Simulation summary

## MoSTe, sheet, +3% biaxial strain in its plane
PBE results
computed smallest direct gap: 1.151 eV

## TiGe3O8 [No. 12], in the TiSi3O8 lattice
PBEsol results
computed smallest direct gap: 2.405 eV

## W3MoSe8 [No. 25]
HSEsol results
computed smallest direct gap: 1.602 eV

## ZrSiO4 [No. 3]
BLYP results
computed smallest direct gap: 4.888 eV

## NaCl-type GaN
PBE0@PBE results
computed smallest direct gap: 4.982 eV
measured: GaN (P63mc): band gap = 3.39 eV (bulk)

## TlBr, sheet, +3.2% biaxial strain in its plane
LDA results
computed smallest direct gap: 2.809 eV

## wurtzite LiF [P63mc], -1% biaxial strain in the (11-20) plane
PBE0@PBE results
computed smallest direct gap: 10.67 eV
measured: unstrained LiF (Fm-3m): band gap = 13.6 eV (direct)

## CdHgS2 [No. 156]
PBE+D3(BJ) results
computed smallest direct gap: 0.218 eV